AlAsSiS, indium atom occupying an aluminum lattice site (In(Al)) in a sheet, 1 in 12; HSE (remark: doubtful); electron affinity 3.73 eV
PbSnS₂ (Pmmn), (010) slab, 8.8 Å film; GGA-PBEsol; electron affinity 3.63 eV
RhPoAt (C2/m), freestanding sheet, 1 layer; N12-SX; electron affinity 3.37 eV
zirconium disulfide, freestanding sheet; r²SCAN; electron affinity 5.23 eV